a-InGaZnO4 model prepared by cooling at 3 K/ps, Zn atom (bonded to 4 O; 3.93 Å from the defect) at an O vacancy holding two H (charge +2; as one H on metal and a hydroxyl; the missing O was bonded to 3 In and 1 Zn; nearest metals In at 2.1 Å, In at 2.1 Å, In at 2.6 Å, Zn at 2.7 Å and Ga at 3.2 Å) by DFT-r2SCAN (remark: such values missed their lab check; a learned potential made the glass; the sign means little, as η is near 1) => electric quadrupole interaction constant C_Q(⁶⁷Zn) -21.2 MHz, electric field gradient asymmetry parameter 0.90